| compound | space group | system | method | result |
|---|---|---|---|---|
| Si6GeC5 | P31m, trigonal | - | DFT-PBE | theoretical smallest direct gap 1.568 eV |
| ordered Sc0.75Al0.25N | P2_1/m, monoclinic | -2.4% (001) biaxial strain | DFT (r2SCAN) | lattice constant a 5.272 Å; lattice constant b 3.038 Å; lattice constant c 10.40 Å; density 4.401 g/cm³; mean distance to the nearest neighbour 2.142 Å; shortest distance from Al to its first shell of neighbours 2.069 Å |
| Cu4Br3Cl | Pm-3m | - | PET-MAD-S 1.6 (machine-learned potential) | energy of formation -0.3 eV/atom |
| L1₀-ordered AuAg | - | -0.5% (100) biaxial strain | EAM (force field) | volume 17 Å³/atom |
| HfZrNb2O8 | Pmm2 | +0.5% biaxial strain in the (001) plane | DFT (r2SCAN) | theoretical band gap 0.0 eV |
| NiAs-type iron telluride | - | - | DFT-PBE | net moment 1.0 μB/atom |
| platinum silicide | Pmmn, orthorhombic | - | MS2 | density of states within about 0.2 eV of the Fermi level 0.131 states/eV per atom |
| NbWCr2N2 | P4/nmm, tetragonal | -0.75% (100) biaxial strain | DFT (r2SCAN) | volume 11 Å³/atom |